DFT results

r2SCAN+rVV10 predicts that SnLi2Br6 (space group R-3) has a density of 4.24 g/cm³, an energy above competing phases of -26 meV/atom and a cohesive energy of 2.93 eV/atom.
r²SCAN predicts that RuFe2H6 (space group I4/mmm) has a density of 5.69 g/cm³ and a cohesive energy of 3.14 eV/atom.
r2SCAN+rVV10 predicts that NbKTeO6 (space group Imma) has a density of 4.39 g/cm³, an energy above competing phases of -53 meV/atom and a cohesive energy of 5.11 eV/atom.
r²SCAN predicts that GaInSiS4 (space group I-4) has a density of 3.14 g/cm³, an energy above competing phases of 48 meV/atom and a cohesive energy of 3.80 eV/atom.
r2SCAN+rVV10 predicts that AlAuSiTe4 (space group C2) has a density of 5.78 g/cm³, an energy above competing phases of 58 meV/atom and a cohesive energy of 3.39 eV/atom.
When CuScSi (TiNiSi type, Pnma) is measured, the density is 4.81 g/cm³ (X-ray density, X-ray diffraction). r²SCAN gives CuScSi (space group P63mc) a density of 4.83 g/cm³, a cohesive energy of 4.89 eV/atom and a states at Fermi level of 0.12 per eV per atom.
r²SCAN gives Fe3Ca2O3S2 (space group P4/mmm) a density of 4.35 g/cm³, a cohesive energy of 5.00 eV/atom and a states at Fermi level of 0.246 per eV per atom.
r²SCAN gives Cs2TlPCl6 (space group Fm-3m) a density of 3.73 g/cm³, an energy above competing phases of 34 meV/atom and a cohesive energy of 2.89 eV/atom.
r²SCAN gives Au2Cs3F9 (space group C2/m) a density of 5.59 g/cm³, an energy above competing phases of 33 meV/atom and a cohesive energy of 3.26 eV/atom.
PBE gives SnBaAs2 (space group I-42d) a density of 5.19 g/cm³, an energy above competing phases of 75 meV/atom and a cohesive energy of 3.33 eV/atom.
r2SCAN+rVV10 gives BiCe4O4Cl (space group Cmmm) a density of 6.94 g/cm³, an energy above competing phases of 14 meV/atom and a cohesive energy of 6.37 eV/atom.
r²SCAN gives iron thiogermanate (space group I-42m) a density of 3.56 g/cm³, an energy above competing phases of 18 meV/atom and a cohesive energy of 4.05 eV/atom.
PBE predicts that Ruddlesden-Popper Mn2Sr3O7 has a density of 5.47 g/cm³, an energy above competing phases of 21 meV/atom and a cohesive energy of 5.25 eV/atom.
Measurements on Y2S3 (P21/m) find a cohesive energy of 5.91 eV per atom (heats of formation). Measurements on Y2S3 (δ, P21/m) find a density of 3.87 g/cm³. r²SCAN gives Y2S3 (space group Pnma) a density of 4.20 g/cm³, an energy above competing phases of 17 meV/atom and a cohesive energy of 5.81 eV/atom.
PBE gives CaFeO2 (space group P4/mmm) a density of 4.46 g/cm³, an energy above competing phases of 61 meV/atom, a cohesive energy of 5.25 eV/atom and a states at Fermi level of 0.49 per eV per atom.
PBE gives MoUC2 (space group Pnma) a density of 11.86 g/cm³, an energy above competing phases of -126 meV/atom, a cohesive energy of 7.40 eV/atom and a states at Fermi level of 0.61 per eV per atom.